{"formula": "Ti₂NbRh₃(110)", "sg": "P4/mmm, no. 123", "case": "slab thickness = 6.2 Å", "xc": "r2SCAN+SOC", "vacuum work function [eV]": 4.3}
{"formula": "CaAu₂Al(11-20)", "sg": "R-3m, no. 166", "case": "slab thickness = 4.5 Å", "xc": "PBEsol", "vacuum work function [eV]": 3.1}
{"formula": "BaNiCu₂(11-20)", "sg": "R3m, no. 160", "case": "slab thickness = 10.4 Å", "xc": "LDA", "vacuum work function [eV]": 2.9}
{"formula": "YScRhPt", "sg": "P4mm", "case": "(110) surface, 4.7 Å film", "xc": "r2SCAN", "vacuum work function [eV]": 3.4}